First-principles data

formula & space group & functional & result \\
\hline
Na3PuSb2Te6 & C2/m & r2SCAN+rVV10 & effective hole mass parallel to b 0.29 mₑ; hole effective mass at 3° from the normal to the bc plane 0.70 mₑ; hole effective mass at 3 degrees from the crystallographic c direction 2.8 mₑ \\
Rb$_{2}$KGa$_{3}$F$_{12}$ & R$\bar{3}$m & r2SCAN & valence-band hole effective mass within the ab plane 25 mₑ; c-axis hole mass m$_{h}$,c 36 mₑ \\
KCaAlF$_{6}$ & Imma & r2SCAN & effective hole mass parallel to b 9.8 mₑ; hole effective mass along [100] 20 mₑ; c-axis hole mass m$_{h}$,c 24 mₑ \\
CsNaAgH$_{3}$ & P2$_{1}$/m & r2SCAN & effective hole mass parallel to b 2.2 mₑ; hole effective mass m$_{h}$* at 18° from [100] 2.6 mₑ; hole effective mass at 18° from the normal to the ab plane 4.9 mₑ \\
Mg$_{3}$TeO$_{6}$ & R3 & r2SCAN & valence-band hole effective mass within the ab plane 7.2 mₑ; c-axis hole mass m$_{h}$,c 6.6 mₑ \\
Li$_{2}$MnF$_{5}$ & C2/c & r2SCAN+U & effective hole mass parallel to b 10 mₑ; hole effective mass at 3 degrees from the crystallographic c direction 16 mₑ \\
K$_{2}$LiTbCl$_{6}$ & P2$_{1}$/c & r2SCAN+rVV10 & hole effective mass at 16 degrees from the crystallographic c direction 6.2 mₑ; hole effective mass at 16° from the normal to the bc plane 7.6 mₑ; effective hole mass parallel to b 8.5 mₑ \\
Ca$_{6}$NiN$_{5}$ & P6$_{3}$/mcm & r2SCAN & valence-band hole effective mass within the ab plane 4.5 mₑ; c-axis hole mass m$_{h}$,c 5.7 mₑ \\
Sc$_{7}$CBr$_{12}$ & R3 & r2SCAN+rVV10 & valence-band hole effective mass within the ab plane 7.7 mₑ; c-axis hole mass m$_{h}$,c 17 mₑ \\
CsCoScTe$_{3}$ & Cmcm & r2SCAN+rVV10 & c-axis hole mass m$_{h}$,c 0.32 mₑ; hole effective mass along [100] 0.42 mₑ \\
Rb3CeY3Se8 & R-3m & r2SCAN+rVV10 & valence-band hole effective mass within the ab plane 0.78 mₑ; c-axis hole mass m$_{h}$,c 12 mₑ \\
Cs$_{2}$CaPu$_{3}$O$_{12}$ & P$\bar{1}$ & r2SCAN & m$_{h}$* (22° from b*) 6.1 mₑ; hole effective mass m$_{h}$* at 2° to the [10$\bar{1}$] axis 20 mₑ \\
CsTlUCl$_{6}$ & P$\bar{3}$1c & r2SCAN+U & valence-band hole effective mass within the ab plane 24 mₑ; c-axis hole mass m$_{h}$,c 40 mₑ \\
Ca$_{2}$SnS$_{3}$ & Immm & r2SCAN & effective hole mass parallel to b 0.12 mₑ; c-axis hole mass m$_{h}$,c 1.6 mₑ; hole effective mass along [100] 4.4 mₑ \\
SrAlAmO$_{4}$ & I4mm & r2SCAN & valence-band hole effective mass within the ab plane 3.1 mₑ \\
Li6CrCl8 & I4/mmm & r2SCAN+U & valence-band hole effective mass within the ab plane 6.3 mₑ; c-axis hole mass m$_{h}$,c 2.5 mₑ \\
AcBeGaO$_{4}$ & I$\bar{4}$ & r2SCAN & valence-band hole effective mass within the ab plane 1.6 mₑ; c-axis hole mass m$_{h}$,c 2.5 mₑ \\
C9H12BrNO3S & P-1 & r2SCAN+rVV10 & hole effective mass m$_{h}$* at 6° from [100] 2.0 mₑ; hole effective mass at 7 degrees from the crystallographic c direction 11 mₑ \\
BiZnO2F & P21/m & r2SCAN+rVV10 & effective hole mass parallel to b 0.73 mₑ; c-axis hole mass m$_{h}$,c 2.1 mₑ \\
SrFeCmO$_{4}$ & I4mm & r2SCAN+U & valence-band hole effective mass within the ab plane 0.64 mₑ \\
Ba$_{4}$Ir$_{3}$NbO$_{12}$ & R$\bar{3}$m & r2SCAN & valence-band hole effective mass within the ab plane 2.2 mₑ; c-axis hole mass m$_{h}$,c 2.6 mₑ \\
NaLi$_{3}$Th$_{2}$Se$_{6}$ & C2/m & r2SCAN & c-axis hole mass m$_{h}$,c 0.39 mₑ; effective hole mass parallel to b 4.1 mₑ \\
C$_{6}$H$_{16}$CdN$_{2}$O$_{11}$ & C2/c & r2SCAN+rVV10 & hole effective mass along [100] 10 mₑ \\
CsNi(SCN)$_{3}$ & P2$_{1}$/c & r2SCAN & hole effective mass along [100] 2.3 mₑ; out-of-plane hole effective mass (⊥ ab) 4.4 mₑ \\
Tl$_{2}$Ba(CO$_{3}$)$_{2}$ & R$\bar{3}$m & r2SCAN & valence-band hole effective mass within the ab plane 2.9 mₑ; c-axis hole mass m$_{h}$,c 20 mₑ \\
Ba$_{5}$GeSb$_{2}$ & Pnma & r2SCAN+rVV10 & hole effective mass along [100] 0.91 mₑ; effective hole mass parallel to b 1.0 mₑ; c-axis hole mass m$_{h}$,c 2.6 mₑ \\
NaErSi$_{2}$O$_{6}$ & C2/c & r2SCAN & hole effective mass m$_{h}$* at 8° to the [10$\bar{1}$] axis 1.8 mₑ; effective hole mass parallel to b 2.3 mₑ; hole effective mass m$_{h}$* at 27° to the [101] axis 7.2 mₑ \\
BaZnP2O7 & P-1 & r2SCAN & hole effective mass m$_{h}$* at 27° from [100] 4.6 mₑ; m$_{h}$* (27° from b*) 7.9 mₑ; hole effective mass at 6° from the normal to the ab plane 47 mₑ \\
Rb2PbHgO4 & C2 & r2SCAN & hole effective mass at 19° from the normal to the bc plane 2.3 mₑ; effective hole mass parallel to b 3.2 mₑ; hole effective mass at 19 degrees from the crystallographic c direction 4.5 mₑ \\
AsSeS & P2$_{1}$ & r2SCAN+rVV10 & hole effective mass along [100] 0.48 mₑ; out-of-plane hole effective mass (⊥ ab) 1.9 mₑ; effective hole mass parallel to b 2.5 mₑ \\
Mg$_{3}$Si$_{9}$B$_{36}$C & R3m & r2SCAN & valence-band hole effective mass within the ab plane 1.1 mₑ; c-axis hole mass m$_{h}$,c 0.75 mₑ \\
GaP$_{2}$O$_{6}$F & C2/c & r2SCAN & effective hole mass m$_{h}$ along the reciprocal axis a* 1.4 mₑ; effective hole mass parallel to b 6.5 mₑ; c-axis hole mass m$_{h}$,c 32 mₑ \\